{"compound": "h-BN", "space_group": "P63/mmc", "system": "Be on B's site next to C on B's site, at the measured lattice, charge -1, spin 1/2, about Cs symmetry, nucleus: B with 3 N at 1.41 to 1.48 Å, 2.47 Å from the atom with the most spin", "method": "HSE", "remark": "in a test radical the isotropic part was over 25% off the all-electron value", "smallest-magnitude principal value of the ¹¹B hyperfine tensor [MHz]": 1.04, "boron-11 HFC principal value (second largest in magnitude) [MHz]": -1.30, "largest-magnitude principal value of A(¹¹B) [MHz]": 16.3, "core polarisation term of the ¹¹B isotropic HFCC [MHz]": -8.73}